First-principles data

Within DFT (PBE), Li₂NbBiO₆ in R3̄ (+2.25% biaxial strain in the (0001) plane) (remark: without LO-TO splitting) is found to have a highest optical phonon frequency at Γ of 705 cm^-1.